At the r2SCAN meta-GGA level, MgScIr4Ga2 (P4/mmm, tetragonal) shows an a of 4.340 Å and a c of 6.166 Å.

According to HSE12, IrPd2Sn4 (R-3m, rhombohedral) has a density of states N(E) averaged over approximately EF ± 0.2 eV of 0.267 states/eV per atom.

According to r2SCAN+SOC, a Sn dopant on a Nb site (3-fold site) in Nb2CuCS2 (P3m1, trigonal) (sublattice concentration 1/8) has a density of states N(E) averaged over approximately EF ± 0.4 eV of 0.238 states/eV per atom.

According to vdW-DF2, LaScAgGa (F-43m, cubic) has a density of states N(E) averaged over approximately EF ± 0.4 eV of 1.001 states/eV per atom.

According to DFT (PBEsol), the (100) surface of MgIr8 (I4/mmm, tetragonal) (film thickness 8.2 Å) has a vacuum work function of 4.99 eV.

According to PET-OMAD-S+D3(BJ) (machine-learned potential), SnSi5N8 (F-43m) has a Hill shear modulus of 186.3 GPa, an aggregate Young's modulus Y (VRH) of 456.8 GPa, a highest Γ-point phonon frequency of the simulation cell of 1045 cm^-1, a ΔH_mix relative to Si3N4 (Fd-3m) and Sn3N4 (Fd-3m) of 76.93 meV per atom, a polycrystalline Poisson's ratio ν (Hill average) of 0.226 and an empirical-model Hv of 28.14 GPa.

At the HISS level, SrWO4 (strontium tungsten oxide) (Cmc21, orthorhombic) shows a calculated band gap of 4.28 eV.

According to DFT-LDA, the (11-20) surface of CsYMnBr6 (P312, trigonal) (film thickness 10.5 Å) has a net magnetic moment μ of 0.56 μB per atom.

At the DFT (PBEsol) level, InVO4 (indium orthovanadate) (I41/a, tetragonal) shows a calculated band gap of 1.60 eV.

According to DFT (PBEsol), neutral Ni on the Ru site in RuNiCu2Al4 (Amm2, orthorhombic) (supercell of 32 atoms) has a density of states N(E) averaged over approximately EF ± 0.4 eV of 0.331 states/eV per atom.

According to HSE06 hybrid DFT, the (010) surface of SrScAgSeTe2 (Cmcm, orthorhombic) (film thickness 14.1 Å) has a calculated band gap of 1.40 eV.

According to WC, the (100) surface of Sb2OS2 (Cmc21) (5.8 Å film) (remark: doubtful: the cells may differ in a second way, such as a distortion that only some of them made, so their differences needn't come from the stated change) has an electron affinity of 4.52 eV.